Computed values

With r2SCAN + Kubo-Greenwood on PBEsol geometries, we obtain for amorphous Ru60Ta15C25 (melt-quenched, atoms at rest) (remark: this method missed its lab check on glasses; some light atoms bonded to each other; a learned potential made the glass) a ρ0 of 143 μΩ·cm.